Simulation summary

formula, case, method, remark, final-state (screening) contribution to the O 1s binding energy shift from the substrate line [eV]
"hydroxylated wurtzite ZnO(0001), with 5.6 bridging OH per nm²", "surface O atom (bonded to 2 H and Zn; donating 2 H bonds to O; 0.6 Å above the adsorbate-free surface's top heavy atom) beside reacted SiH4 (split into SiH3 (on O) and H (on Zn)), coverage 0.92 per nm²", r²SCAN ΔSCF on r²SCAN+rVV10 geometries, "its lab check passed, but had no case like this; the slab has an unscreened polarization field; other products may be lower", 1.76